First-principles data

| compound | case | functional | remark | result |
|---|---|---|---|---|
| amorphous Ga-Zn oxide (Ga:Zn = 5:1) | O atom (neighbours Ga at 1.86 Å (which has 4 O), Ga at 1.92 Å (5 O), Zn at 2.09 Å (5 O), Ga at 2.20 Å (6 O)), defect-free, quenched sample 3, 1 eV broadening, energy scale calibrated to ZnO's measured peak | r²SCAN with a full core hole | such values missed their lab check; a learned potential made the glass | rising-edge energy at 0.25 Mb in the O K-edge absorption spectrum 532.70 eV; centroid energy of the O K-edge absorption spectrum between 528 and 548 eV 538.96 eV; energy of the 1st of 4 peaks in the oxygen K-edge X-ray absorption spectrum 534.8 eV; O K-edge photoabsorption peak location (no. 2 of 4) 538.5 eV; hν at O K-edge XAS peak 3 of 4 539.9 eV; 4th peak energy in O K-XANES (of 4 peaks) 545.6 eV |
| amorphous indium-gallium oxide (1:5 In:Ga) | O atom (neighbours Ga at 1.86 Å (which has 4 O), Ga at 1.87 Å (5 O), Ga at 2.09 Å (5 O)), sample 3, generated by quenching, no defect introduced, smeared by 1 eV, energy axis anchored to the peak position measured for ZnO | r²SCAN with half a core hole | such values missed their lab check; a learned potential made the glass | rising-edge energy at 0.25 Mb in the O K-edge absorption spectrum 532.84 eV; centroid energy of the O K-edge absorption spectrum between 528 and 548 eV 539.22 eV; energy of the 1st of 2 peaks in the oxygen K-edge X-ray absorption spectrum 534.8 eV; O K-edge photoabsorption peak location (no. 2 of 2) 539.8 eV |
| amorphous In-Ga-Zn oxide (In:Ga:Zn = 1:4:1) | O atom (neighbours Ga at 1.87 Å (which has 4 O), Zn at 2.02 Å (4 O), Ga at 2.15 Å (5 O), Zn at 2.20 Å (4 O)), defect-free, quenched sample 4, 1 eV broadening, energy scale calibrated to ZnO's measured peak | r²SCAN with half a core hole | such values missed their lab check; a learned potential made the glass | rising-edge energy at 0.25 Mb in the O K-edge absorption spectrum 532.21 eV; centroid energy of the O K-edge absorption spectrum between 528 and 548 eV 538.76 eV; energy of the 1st of 2 peaks in the oxygen K-edge X-ray absorption spectrum 534.4 eV; O K-edge photoabsorption peak location (no. 2 of 2) 540.1 eV |
| amorphous indium-gallium oxide (2:1 In:Ga) | O atom (neighbours In at 2.08 Å (which has 6 O), In at 2.12 Å (6 O), In at 2.19 Å (6 O)), sample 8, generated by quenching, no defect introduced, smeared by 1 eV, energy axis anchored to the peak position measured for ZnO | r²SCAN with a full core hole | such values missed their lab check; a learned potential made the glass | rising-edge energy at 0.25 Mb in the O K-edge absorption spectrum 531.22 eV; centroid energy of the O K-edge absorption spectrum between 528 and 548 eV 538.40 eV; energy of the 1st of 3 peaks in the oxygen K-edge X-ray absorption spectrum 532.7 eV; O K-edge photoabsorption peak location (no. 2 of 3) 539.1 eV; hν at O K-edge XAS peak 3 of 3 547.5 eV |
| InGaZnO₄ (amorphous) | O atom (neighbours In at 2.06 Å (which has 4 O), In at 2.07 Å (4 O), In at 2.17 Å (6 O); 2.48 Å from the defect) at an O vacancy (charge +2; the missing O was bonded to 3 In; nearest metals In at 2.1 Å, In at 2.2 Å, In at 2.4 Å, Ga at 3.2 Å and In at 3.3 Å), spectrum broadened by 1 eV, photon energies calibrated using the experimental ZnO peak | r²SCAN with half a core hole | such values missed their lab check; a learned potential made the glass | rising-edge energy at 0.25 Mb in the O K-edge absorption spectrum 531.02 eV; centroid energy of the O K-edge absorption spectrum between 528 and 548 eV 538.05 eV; energy of the 1st of 3 peaks in the oxygen K-edge X-ray absorption spectrum 533.0 eV; O K-edge photoabsorption peak location (no. 2 of 3) 536.2 eV; hν at O K-edge XAS peak 3 of 3 541.0 eV |
| amorphous Ga-Zn oxide (Ga:Zn = 1:2) | O atom (neighbours Ga at 1.87 Å (which has 4 O), Zn at 1.97 Å (4 O), Zn at 2.00 Å (4 O), Zn at 2.17 Å (4 O)), defect-free, quenched sample 1, 1 eV broadening, energy scale calibrated to ZnO's measured peak | r²SCAN with a full core hole | such values missed their lab check; a learned potential made the glass | rising-edge energy at 0.25 Mb in the O K-edge absorption spectrum 532.58 eV; centroid energy of the O K-edge absorption spectrum between 528 and 548 eV 538.65 eV; energy of the 1st of 3 peaks in the oxygen K-edge X-ray absorption spectrum 534.2 eV; O K-edge photoabsorption peak location (no. 2 of 3) 538.7 eV; hν at O K-edge XAS peak 3 of 3 543.3 eV |
| amorphous gallium-zinc oxide (2:1 Ga:Zn) | mean spectrum of 8 random O atoms, sample 8, generated by quenching, no defect introduced, smeared by 1 eV, energy axis anchored to the peak position measured for ZnO | r²SCAN with half a core hole | such values missed their lab check; a learned potential made the glass | rising-edge energy at 0.25 Mb in the O K-edge absorption spectrum 532.73 eV; centroid energy of the O K-edge absorption spectrum between 528 and 548 eV 539.24 eV; energy of the 1st of 2 peaks in the oxygen K-edge X-ray absorption spectrum 536.0 eV; O K-edge photoabsorption peak location (no. 2 of 2) 538.3 eV |
| amorphous indium-gallium oxide (1:2 In:Ga) | O atom (neighbours Ga at 1.91 Å (which has 5 O), Ga at 1.93 Å (4 O), In at 2.21 Å (6 O), In at 2.35 Å (5 O); 2.06 Å from the defect) at an O vacancy (charge +2; the missing O was bonded to 1 In and 2 Ga; nearest metals In at 1.9 Å, Ga at 2.0 Å, Ga at 2.1 Å, In at 3.3 Å and In at 3.4 Å), spectrum broadened by 1 eV, photon energies calibrated using the experimental ZnO peak | r²SCAN with half a core hole | such values missed their lab check; a learned potential made the glass; includes a lasting rearrangement of the glass | rising-edge energy at 0.25 Mb in the O K-edge absorption spectrum 532.42 eV; centroid energy of the O K-edge absorption spectrum between 528 and 548 eV 538.87 eV; energy of the 1st of 2 peaks in the oxygen K-edge X-ray absorption spectrum 534.8 eV; O K-edge photoabsorption peak location (no. 2 of 2) 536.6 eV |